Calculated properties

r2SCAN run on TaCu5 (space group P4/mmm) finished: room-temperature resistivity = 13.9 uOhm cm